{"compound": "Bi3SbTe6", "space_group": "Cm", "system": "sheet, 1 layer", "method": "PBE+D3(BJ)", "enthalpy of formation [eV per atom]": -0.11}